DFT results

Bi₆MoO₁₂ (R-3, no. 148) / the Bethe-Salpeter equation (on r2SCAN's bands) / BSE binding energy of the lowest singlet exciton: 0.384 eV / energy separation from S1 to the first bright excitonic state: 130 meV / energy of the first non-dark singlet exciton relative to the lowest singlet: 0.000 meV / total oscillator strength density of the lowest-lying bright exciton: 0.18 per nm³ / f_osc (first bright exciton, optimal polarization): 0.3 per nm³ / energy of the lowest singlet exciton relative to the lowest triplet: 70.9 meV
Ba3SiS5 (Pnma) / the Bethe-Salpeter equation (on r2SCAN's bands) / BSE binding energy of the lowest singlet exciton: 0.396 eV / energy separation from S1 to the first bright excitonic state: 219 meV / energy of the first non-dark singlet exciton relative to the lowest singlet: 0.000 meV / energy of the lowest singlet exciton relative to the lowest triplet: 66.6 meV